Simulation summary

| formula | symmetry | case | functional | remark | result |
|---|---|---|---|---|---|
| TiGeSe6 | P-1 | Y substituting for Ti, 1 in 4 | HSE06+D3(BJ) | - | substitution energy -0.05 eV |
| orthorhombic Ag₃AsS₄ | Pmn2₁, no. 31 | Ir_{As}, substituted fraction x = 1/4 | DFT-HSE06 | - | calculated maximum bandgap in the neighbourhood of the Fermi energy 1.327 eV; calculated ε(lowest unoccupied) − ε(highest occupied) 1.327 eV |
| orthorhombic Ni₅PdFe₆ | Cmmm, no. 65 | (010) face, d_slab = 15.9 Å | DFT-HSE06 | - | net magnetization 1.89 Bohr magnetons per atom |
| monoclinic AlGa₂As₃ | C2, no. 5 | (100) face, d_slab = 12.0 Å | DFT-PBEsol | - | surface formation energy 0.77 J/m2 |
| monoclinic Cs₂NH₅ | Cm, no. 8 | (010) face, d_slab = 4.4 Å | sX-LDA | doubtful: it includes the strain energy of another functional's geometry | surface formation energy 0.16 J/m2 |
| monoclinic ordered Zr₀.₂₅Ti₀.₇₅Ge₀.₇₅Si₁.₂₅ | P2, no. 3 | Al_{Ge} (next to 2 Ge, 7 Si, 3 Ti and 2 Zr), substituted fraction x = 1/9 | DFT-HSE06 | - | substitution energy 0.29 eV |
| MgMnAu2 | Fm-3m | (110) surface, 9.0 Å film | DFT-HSE06 | - | workfunction 4.16 eV |
| monoclinic Sr₂SbSnP | P2₁/m, no. 11 | (010) face, d_slab = 13.2 Å | r2SCAN+SOC | - | electron affinity (EA) 3.45 eV |
| rhombohedral Y₂C₃N₆ | R-3c, no. 167 | In_{Y}, substituted fraction x = 1/8 | rMS-RPBEl | doubtful: it includes the strain energy of another functional's geometry | substitution energy 5.21 eV |
| monoclinic NiPd₂Co₆ | C2/m, no. 12 | - | DFT-r2SCAN | doubtful: it includes the strain energy of another functional's geometry | enthalpy of formation 0.03 eV/atom |
| orthorhombic Pb₃RuO₆ | Cmc2₁, no. 36 | neutral V_{O} (site 1 of 4), supercell size: 40 atoms, reference: pure elements | rVV10 | doubtful | defect formation energy 1.93 eV |
| trigonal KRbGeF₆ | P3m1, no. 156 | - | DFT-PBEsol | - | enthalpy of formation -2.78 eV/atom |
| rhombohedral GaCu₂PtSc₄ | R-3m, no. 166 | (10-10) face, d_slab = 5.3 Å | DFT-r2SCAN | - | surface formation energy 1.55 J/m2 |
| orthorhombic RuLiO₃ | Pnma, no. 62 | (001) face, d_slab = 7.5 Å | DFT-HSE06 | doubtful | calculated energy gap 0.54 eV |
| monoclinic As₇P₅Te₁₂ | Cm, no. 8 | - | rVV10 | - | enthalpy of formation 0.10 eV/atom |
| ScHfN | P3m1 | (11-20) surface, 8.0 Å film | r2SCAN+SOC | doubtful: it includes the strain energy of another functional's geometry | surface formation energy 1.96 J/m2 |
| orthorhombic CoPSe | Pbca, no. 61 | (001) face, d_slab = 11.1 Å | HLE16 | - | ionisation energy 6.22 eV |
| monoclinic ordered Zr₀.₅Ti₁.₅VC₃ | C2/m, no. 12 | Pb_{V}, substituted fraction x = 1/6 | DFT-r2SCAN | - | density of states within about 0.4 eV of the Fermi energy 0.310 states/eV per atom |
| tetragonal ZnMgCa₂N | P4/mmm, no. 123 | - | PET-MAD-S 1.6 (machine-learned potential) | - | enthalpy of formation -0.56 eV/atom |
| tetragonal Al₂AgTi | P4/mmm, no. 123 | - | DFT-r2SCAN | - | density of states within about 0.4 eV of the Fermi energy 0.459 states/eV per atom |
| monoclinic ordered AlAs₀.₄Sb₀.₆ | Cm, no. 8 | (010) face, d_slab = 6.3 Å | rev-vdW-DF2 | doubtful: it includes the strain energy of another functional's geometry | surface formation energy 0.75 J/m2 |
| monoclinic ordered Al₀.₂₅Ga₁.₇₅GeO₅ | P2, no. 3 | - | DFT-r2SCAN | - | optical transition energy (median) 11.03 eV; mixing energy relative to Ga₂GeO₅ and Al₂GeO₅ in the Pnnm structure 2.294 meV atom⁻¹ |
| triclinic PtBaS₆ | P-1, no. 2 | neutral V_{S} (next to 1 Pt and 1 S), supercell size: 24 atoms, reference: pure elements | DFT-r2SCAN | - | defect formation energy 1.67 eV |
| Ta5Nb4Pt | P4/mmm | (101) surface, 9.6 Å film | DFT-HSE06 | - | workfunction 3.52 eV |